First-principles data

Co4Fe2MnPt2 in P3m1
functional: PET-OMat-S (machine-learned potential)
volume per atom: 13 Å^3/atom

AsP3S6 in P2_1/m
functional: rev-vdW-DF2
volume per atom: 21 Å^3/atom

C6H6Te6 in P21/c
functional: r²SCAN+D3(BJ)
volume per atom: 19 Å^3/atom

Cu2GeP2 in I-42d
functional: PBEsol
volume per atom: 16 Å^3/atom